According to PBEsol, Sn2SiGeC4 in #156 ((2+2) SL) has a mean electron effective mass of 0.34 electron masses.
At the RPBE level, GeSnO4 in #11 shows a mean electron effective mass of 0.18 electron masses.
At the PBE level, Ba2F2IBr in #11 ((2+2) SL) shows a mean electron effective mass of 0.57 electron masses.
According to PBEsol+D3(BJ), Cs2Cd2Br3Cl3 in #166 ((1+1) SL) has a mean electron effective mass of 0.18 electron masses.